Simulation summary

We ran r2SCAN on tetragonal intermetallic CoIrGa<sub>2</sub> (P4/mmm) and found that its density of states at the Fermi level with spin-orbit coupling is 0.21 per eV per atom. We ran r2SCAN+rVV10 on CaPdBi3 (Amm2) and found that its density of states at the Fermi level with spin-orbit coupling is 0.44 per eV per atom. We ran r2SCAN+U on rhombohedral thallium iron titanium oxide (Tl<sub>2</sub>FeTiO<sub>6</sub>) (R3) and found that its density of states at the Fermi level with spin-orbit coupling is 0.14 per eV per atom. When cubic intermetallic Ti<sub>2</sub>VW (F-43m) is calculated with r2SCAN, the density of states at the Fermi level with spin-orbit coupling is 1.21 per eV per atom and the binding energy per atom relative to free atoms (SOC included) is 5.34 eV/atom. When trigonal barium scandium tin oxide (Ba<sub>3</sub>ScSn<sub>2</sub>O<sub>9</sub>) (P-3m1) is calculated with r2SCAN, the density of states at the Fermi level with spin-orbit coupling is 0.42 per eV per atom. We ran r2SCAN+rVV10 on orthorhombic intermetallic Sr<sub>5</sub>Sn<sub>2</sub>Bi<sub>2</sub> (Cmce) and found that its density of states at the Fermi level with spin-orbit coupling is 0.36 per eV per atom. When hexagonal ordered Sr<sub>0.5</sub>Ca<sub>0.5</sub>Ni<sub>2</sub>Sn (P-6m2) is calculated with r2SCAN, the density of states at the Fermi level with spin-orbit coupling is 0.56 per eV per atom. When monoclinic intermetallic Pd<sub>3</sub>Cu<sub>2</sub>Au<sub>2</sub> (C2/m) is calculated with r2SCAN, the density of states at the Fermi level with spin-orbit coupling is 0.35 per eV per atom. When Y5Sb3 (Pnma) is calculated with r2SCAN+rVV10, the density of states at the Fermi level with spin-orbit coupling is 0.67 per eV per atom. When tetragonal intermetallic CoIr<sub>5</sub>Al<sub>4</sub> (P4/mmm) is calculated with r2SCAN, the density of states at the Fermi level with spin-orbit coupling is 0.26 per eV per atom and the binding energy per atom relative to free atoms (SOC included) is 5.87 eV/atom. When tetragonal intermetallic Zr<sub>2</sub>Cu<sub>2</sub>Sn (P4/mbm) is calculated with r2SCAN, the density of states at the Fermi level with spin-orbit coupling is 0.41 per eV per atom. When tetragonal intermetallic La<sub>2</sub>CuAu<sub>3</sub>Zn<sub>4</sub> (P-4m2) is calculated with r2SCAN, the density of states at the Fermi level with spin-orbit coupling is 0.70 per eV per atom. When cubic rubidium copper mercury fluoride (Rb<sub>4</sub>Cu<sub>3</sub>HgF<sub>12</sub>) (Im-3m) is calculated with r2SCAN, the density of states at the Fermi level with spin-orbit coupling is 0.17 per eV per atom. We ran r2SCAN on hexagonal tantalum vanadium selenide (Ta<sub>3</sub>VSe<sub>6</sub>) (P6<sub>3</sub>22) and found that its density of states at the Fermi level with spin-orbit coupling is 0.17 per eV per atom. We ran r2SCAN on tetragonal intermetallic Ni<sub>4</sub>Pt<sub>5</sub> (I4/mmm) and found that its density of states at the Fermi level with spin-orbit coupling is 1.23 per eV per atom and its binding energy per atom relative to free atoms (SOC included) is 4.97 eV/atom. When rhombohedral intermetallic MnNi<sub>6</sub>Pt<sub>12</sub> (R-3) is calculated with r2SCAN, the density of states at the Fermi level with spin-orbit coupling is 1.05 per eV per atom and the binding energy per atom relative to free atoms (SOC included) is 5.01 eV/atom. When hexagonal HfTiCSe (P-6m2) is calculated with r2SCAN, the density of states at the Fermi level with spin-orbit coupling is 0.23 per eV per atom. When rhombohedral Cs<sub>2</sub>TaTe<sub>3</sub>O<sub>12</sub> (R-3m) is calculated with r2SCAN, the density of states at the Fermi level with spin-orbit coupling is 0.15 per eV per atom. We ran r2SCAN on monoclinic intermetallic La<sub>4</sub>IrAu<sub>2</sub> (C2/m) and found that its density of states at the Fermi level with spin-orbit coupling is 0.91 per eV per atom. When hexagonal titanium vanadium antimonide (Ti<sub>6</sub>VSb<sub>2</sub>) (P-62m) is calculated with r2SCAN, the density of states at the Fermi level with spin-orbit coupling is 0.79 per eV per atom. When tetragonal intermetallic Sc<sub>4</sub>Pd<sub>5</sub>Pt<sub>4</sub> (I4/m) is calculated with r2SCAN, the density of states at the Fermi level with spin-orbit coupling is 0.42 per eV per atom. We ran r2SCAN on cubic hafnium cobalt silicide (Hf<sub>4</sub>Co<sub>7</sub>Si<sub>6</sub>) (Im-3m) and found that its density of states at the Fermi level with spin-orbit coupling is 0.36 per eV per atom and its binding energy per atom relative to free atoms (SOC included) is 5.68 eV/atom. When TaV6Ru5 (Immm) is calculated with r2SCAN, the density of states at the Fermi level with spin-orbit coupling is 0.91 per eV per atom and the binding energy per atom relative to free atoms (SOC included) is 5.78 eV/atom. When monoclinic platinum silver boride (Pt<sub>3</sub>AgB) (C2/m) is calculated with r2SCAN, the density of states at the Fermi level with spin-orbit coupling is 0.35 per eV per atom.